amorphous Si3N4 with 4.3 NH2 and 4.3 NH per nm², band of the bend of NH bonded to Hf and two Si (the higher in wavenumber of 2 such; one mode per cell) at the reacting site after the step N-H* + Hf(NMe2)4 → N-Hf(NMe2)3* + HNMe2, 1.2 nm² cell by GGA-PBEsol (remark: such values missed their lab check in r2SCAN+rVV10; one small patch, and a learned potential made the glass; the product may have lower forms) → harmonic wavenumber 1140 cm-1
[Mn(C2H8N2)(H2O)4]²⁺ + C2H8N2 = [Mn(C2H8N2)2(H2O)2]²⁺ + 2 H2O (aqueous), ligand, in any protonation state: ethylenediamine by ωB97M-V/SMD//B3LYP-D4 with 12 explicit outer waters (remark: this method missed its lab check; the method's mean absolute error on like measurements is 2.5 log units; a structure keeps a stray imaginary mode) → log10 of the binding constant at 25 °C 5.1, standard Gibbs energy of reaction at 25 °C -29.3 kJ/mol
cleavage of the In–N bond by HCl in water for the InCl2(H2O)-NHIn(OH)2(H2O) cluster model of InN, explicit solvation by 3 extra waters, 1 molar etchant in preassociated form, bond from metal to entering group formed first by r2SCAN-D4/SMD//B3LYP-D4 (remark: this method missed its lab check; the metal has fewer neighbors than in many solids, so may react far more easily than its film; the metal may hold too few waters; ωB97M-V's barriers on metals are below measured ones; forms with a further bridge, which can be much lower, were left out) → Gibbs energy barrier at 25 °C (largest rise from the reactants or any minimum reached first) 60.1 kJ/mol, log10 of the Eyring rate per bond in s⁻¹ (25 °C, 1 mol/L of preassociated etchant) 2.3
low-cristobalite SiO2(101) carrying 4.9 single (Q³) SiOH groups per 100 Å², reaction Y-O-H* + SiMe3(NMe2) → Y-O-SiMe3* + HNMe2 (next cycle's ligand exchange; following O-H* + YCp3 → O-Y(C5H5)2* + CpH and then O-Y(C5H5)2* + H2O → O-Y(C5H5)(OH)* + CpH and then O-Y(C5H5)(OH)* + H2O → O-Y(OH)2* + CpH; the grafted Y is bonded to three O and one OH of the surface), A_cell = 1.63 nm² by HSE06-D3(BJ)//r2SCAN+rVV10 with a ωB97M-V cluster correction (remark: r2SCAN+rVV10 missed its lab check on barriers; a barrierless path may exist; a surface group had already gained or lost an atom, unlike in the equation; the reference surface relaxed to a lower form; the starting fragment isn't quite the equation's) → activation barrier (from the adsorbed state) 1.35 eV, transition-state energy (relative to the separated reactants) 0.58 eV, reverse barrier (from the adsorbed products) 1.89 eV, overall barrier (largest rise from any state to a later one, desorption included) 1.35 eV
Ti (P63/mmc), Be migration by the interstitial mechanism by RPBE on r2SCAN geometries (remark: the same calculation in r2SCAN missed its lab check) → energy of the highest saddle above the substitutional guest 1.80 eV
dimerized Si(100)-(2×1) with one terminal Si-I bond per dimer atom, etch step (*Si)2(*SiI)SiI + NH3(g) → (*Si)2(*SiI)Si(NH2) + HI(g) (NH3 replacing I), A_cell = 1.18 nm² by rev-vdW-DF2//r2SCAN+rVV10 (remark: r2SCAN+rVV10 missed its lab check on barriers; a higher saddle may lie on the way; includes the strain of a crowded layer) → activation barrier (from the adsorbed state) 0.65 eV, transition-state energy (relative to the separated reactants) 0.49 eV, reverse barrier (from an intermediate) 0.76 eV
an O vacancy with added 2 H near the interface of amorphous Al2O3 on β-Ga2O3(-201), 3.3 Å into the β-Ga2O3 from interface 1 by r²SCAN (remark: one site in one model; includes a wider rearrangement of the stack; its depth differs with its charge; not checked against measurements) → binding energy (positive if bound) relative to 2 free H atoms (charge +2 before and after) 5.90 eV, binding energy (positive if bound) relative to 2 free H atoms (Fermi level at mid-gap of β-Ga2O3) 5.90 eV, binding energy (positive if bound) relative to 2 free H atoms (Fermi level at the CBM of β-Ga2O3) 4.11 eV
bare Mo(110), C atom (in C10H9Ni; bonded to H and 2 C, and to Mo of the surface; one of 3 alike) of reacted NiCp2 (split into C10H9Ni (on Mo) and H (on Mo)), coverage 0.89 per nm² by r2SCAN+rVV10 (remark: other products may be lower) → bond length C-H 1.08 Å, shortest bond length C-C 1.44 Å, longest bond length C-C 1.46 Å, bond length C-Mo (to the surface) 2.38 Å, height above the adsorbate-free surface's top heavy atom 2.5 Å
bare Au(111), gain peak (mostly the antisymmetric C-H stretch of CH3 bonded to Si) in the infrared difference spectrum (after less before, reacting groups only, field normal to the surface, 20 cm-1 line width) of the step SiMe3(NMe2) → SiMe3* + NMe2*, 1.2 nm² cell by r2SCAN+rVV10 (remark: not checked against measurements; the real surface's full reconstruction is left out; the product may have lower forms) → infrared intensity gained (per cell, as that of one line of the same height) 13 km/mol
amorphous indium gallium oxide with an atomic In:Ga ratio of 1:5, O atom (bonded to 1 In and 2 Ga; 2.37 Å from the defect) at an O vacancy (charge +2; the missing O was bonded to 3 Ga; nearest metals Ga at 1.6 Å, Ga at 2.4 Å, Ga at 3.1 Å, In at 3.3 Å and Ga at 3.6 Å) by LAK on r2SCAN geometries (remark: such values missed their lab check; a learned potential made the glass; includes a lasting rearrangement of the glass) → quadrupole coupling C_Q of ¹⁷O -4.18 MHz
6-atom Mg nanocluster on a single-layer 1T-PtSe2 nanosheet, most favorable adsorption geometry found, cluster unreacted with the surface by rev-vdW-DF2 (remark: the same calculation in r2SCAN+rVV10 missed its lab check; a larger cell may hold a lower, longer shape; rests on an intact structure that is metastable against reacting with the surface) → binding energy per atom against isolated adatoms (positive if bound) 0.14 eV, energy to detach one atom as an isolated adatom 0.29 eV, energy per atom relative to the bulk metal 0.42 eV, binding energy per atom against free atoms (positive if bound) 0.95 eV, energy to split into adsorbed clusters of 4 and 2 atoms 0.51 eV, energy to split into adsorbed clusters of 3 and 3 atoms 0.56 eV
Langmuir–Hinshelwood step MoF6* + H* → MoF5* + HF* on H-precovered (14.8 H per nm²), Si-terminated Mo3Si(110), slab cell with a surface area of 1.35 nm² by harmonic transition-state theory on r2SCAN+rVV10//rev-vdW-DF2 (remark: the same calculation in rev-vdW-DF2 missed its lab check on clean surfaces' barriers; the layer rearranges into a higher form than its reference, and a lower one may exist; may be too fast, as any rise to the separated fragments isn't counted) → log10 of the forward rate constant in s⁻¹ (200 °C, per site at unit coverages) -8.2, log10 of the forward rate constant in s⁻¹ (300 °C, per site at unit coverages) -4.5, log10 of the forward rate constant in s⁻¹ (400 °C, per site at unit coverages) -1.9